With PBEsol on r2SCAN geometries, we obtain for one impact of a neutral 25 eV Ar atom on Si(100)-(2×1), with one OH and one H on each dimer, and every OH on the same side of the row, after 3.4 exchanges per nm² of OH for Cl (θ<sub>i</sub> = 0°, b = 1.39 Å from Cl at +1.9 Å and 1.74 Å from Si at −0.1 Å relative to the top, T<sub>slab</sub> = 0 K) (remark: not checked against measurements; a longer run might end differently; one trajectory, not a mean) a net energy change of the relaxed slab plus any departed species at rest, relative to the pristine slab and the free projectile of 2.15 eV.

With PBEsol on r2SCAN geometries, we obtain for one impact of a neutral 5 eV F atom on amorphous SiO<sub>2</sub> surface with a free OH density of 1.4 nm⁻² (incident along the normal, aimed at a point 0.1 Å from the highest Si atom, on a line that passes 1.28 Å from O at the top and 1.96 Å from H 0.1 Å above the top, slab at 0 K) (remark: not checked against measurements; one trajectory, not a mean; a learned potential made the glass) a ΔE<sub>lasting</sub> = E(relaxed slab with F) + E(whatever left it, at rest) − E(untouched slab) − E(free F) of -1.16 eV.